We ran PET-MAD-S 1.6+D3(BJ) (machine-learned potential) on LuNa$_{3}$F$_{6}$ [#146] and found that its stiffness matrix element C44 is 24.61 GPa, its Poisson's ratio ν$_{H}$ in the Hill approximation is 0.321, its polycrystalline longitudinal sound velocity is 4.292 km/s, its polycrystalline transverse sound velocity is 2.204 km/s and its θ$_{D}$ from the mean sound velocity is 306.6 K.
We ran PET-OMAD-S (machine-learned potential) on AlGa$_{4}$N$_{5}$ [#82] and found that its stiffness matrix element C44 is 143.8 GPa, its Poisson's ratio ν$_{H}$ in the Hill approximation is 0.264, its Vickers hardness H$_{V}$ from an empirical formula is 15.48 GPa, its polycrystalline longitudinal sound velocity is 7.570 km/s, its polycrystalline transverse sound velocity is 4.289 km/s and its θ$_{D}$ from the mean sound velocity is 634.6 K.
We ran PET-OMat-S (machine-learned potential) on V$_{2}$ScB$_{6}$ [#191] and found that its stiffness matrix element C44 is 219.1 GPa, its Poisson's ratio ν$_{H}$ in the Hill approximation is 0.151, its polycrystalline longitudinal sound velocity is 10.81 km/s, its polycrystalline transverse sound velocity is 6.933 km/s and its θ$_{D}$ from the mean sound velocity is 1112 K.
We ran PET-OMat-S (machine-learned potential) on PdTi$_{6}$As$_{2}$ [#189] and found that its stiffness matrix element C44 is 69.50 GPa, its Poisson's ratio ν$_{H}$ in the Hill approximation is 0.313, its polycrystalline longitudinal sound velocity is 5.853 km/s, its polycrystalline transverse sound velocity is 3.053 km/s and its θ$_{D}$ from the mean sound velocity is 400.0 K.